formula	space group	functional	density of states within about 0.4 eV of the Fermi level [states/eV per atom]
TaWSe3Te	P3m1	HSE06	0.329